First-principles data

harmonic transition-state theory on RPBE//rev-vdW-DF2 gives SiHF3(ads) → SiF3(ads) + H(ads) on Si-terminated tetragonal WSi2(112) a base-10 logarithm of the forward reaction rate constant in s⁻¹ at 200 °C of 5.1, a base-10 logarithm of the forward reaction rate constant in s⁻¹ at 300 °C of 6.2, a base-10 logarithm of the forward reaction rate constant in s⁻¹ at 400 °C of 7.0, a log10 of the site-normalized backward rate constant in s⁻¹ at unit coverages, 300 °C of -2.3 and a log10 of the reaction probability per gas-surface collision at 300 °C of -10.0. HISS gives Sn_Zn with added H near the a-Al2O3/a-InGaZn4O7 interface (0.3 Å from interface 1 on the amorphous InGaZn4O7 side) (remark: one site in one model; its depth differs with its charge; not checked against measurements) a binding energy of H relative to a free H atom (positive if bound), Fermi level at the VBM of amorphous InGaZn4O7 of 5.40 eV and a binding energy with respect to atomic H (positive = exothermic binding) at EF = EV + Eg/2 of amorphous InGaZn4O7 of 3.70 eV.